## NiMnSrAs<sub>2</sub> (I-4m2), (100) facet, 6.0 Å thick layer
PBEsol results
surface energy σ: 1.17 J m⁻²

## Zr<sub>2</sub>HfS<sub>6</sub> (P-3m1), (11-20) facet, 4.7 Å thick layer
PBEsol results
surface energy σ: 0.10 J m⁻²

## Al<sub>2</sub>In<sub>3</sub>As<sub>4</sub>Sb (Imm2), (100) facet, 8.5 Å thick layer
WC results
remark: doubtful: it includes the strain energy of another functional's geometry
surface energy σ: 0.59 J m⁻²

## CuNi<sub>2</sub>Zr (I4/mmm), (100) facet, 7.6 Å thick layer
HSE03+SOC results
remark: doubtful: it includes the strain energy of another functional's geometry
surface energy σ: 2.07 J m⁻²

## AgIr<sub>3</sub>Sc<sub>4</sub> (R-3m), (11-20) facet, 11.4 Å thick layer
vdW-DF3-opt2 results
remark: doubtful: it includes the strain energy of another functional's geometry
surface energy σ: 1.69 J m⁻²

## In<sub>3</sub>CuAu<sub>2</sub>Y<sub>2</sub>Ca (Amm2), (110) facet, 3.6 Å thick layer
LDA results
remark: doubtful: it includes the strain energy of another functional's geometry
surface energy σ: 1.38 J m⁻²

## Zn<sub>3</sub>Mg<sub>6</sub>Sr<sub>2</sub> (P-62m), (10-10) facet, 14.7 Å thick layer
r2SCAN+D3(BJ)-ATM results
remark: doubtful: it includes the strain energy of another functional's geometry
surface energy σ: 0.77 J m⁻²

## Cs2CuAuCl6 (I4/mmm), (100) surface, 10.7 Å film
optB88-vdW results
remark: doubtful: it includes the strain energy of another functional's geometry
surface energy σ: 0.26 J m⁻²

## AlTi<sub>4</sub>SiC<sub>2</sub> (P-6m2), (11-20) facet, 7.6 Å thick layer
r2SCAN results
surface energy σ: 2.52 J m⁻²

## monoclinic potassium chloroaurate (P2_1/c, no. 14), (001) surface, 6.0 Å thick
r2SCAN results
surface energy σ: 0.11 J m⁻²

## BiIn<sub>5</sub>Mg<sub>2</sub> (Pbam), (100) facet, 6.8 Å thick layer
HSE06 results
remark: doubtful: it includes the strain energy of another functional's geometry
surface energy σ: 0.32 J m⁻²

## LaIrSn3 (I4mm), (100) surface, 11.9 Å film
PBEsol results
surface energy σ: 0.87 J m⁻²